Computed values

DFT (r2SCAN) run on amorphous InGaZnO4, H atom (neighbours Ga at 1.54 Å (which has 3 O); nearest O at 2.60 and 2.72 Å; H at 2.24 Å) at an O vacancy holding two H (charge 0; as two H on metals; the missing O was bonded to 2 In and 1 Ga; nearest metals In at 2.0 Å, Ga at 2.0 Å, In at 2.9 Å, Ga at 3.6 Å and Ga at 3.9 Å) (remark: such values missed their lab check, which had only other elements; a learned potential made the glass; includes a lasting rearrangement of the glass) finished: C_Q(²H) = 0.081 MHz, quadrupolar asymmetry = 0.11
transition-state theory on ωB97M-V//r²SCAN+rVV10 run on a-SiO2 (4.1 OH/nm²), reaction O-H* + MoO2Br2 → O-MoO2Br* + HBr, 10 Pa gas pressure, 1.45 nm² cell (remark: r2SCAN+rVV10 missed its lab check on sticking probabilities; one patch of a glass that a learned potential made; the slab has a lower form) finished: Arrhenius Ea of the reaction from the adsorbed state at 250 °C = 0.75 eV, log10[k(250 °C)/s⁻¹] for the adsorbed precursor state reacting = 5.3, base-10 logarithm of the reverse rate coefficient in s⁻¹ at 250 °C = 9.0, log10 of the reactive sticking probability at 250 °C = -5.2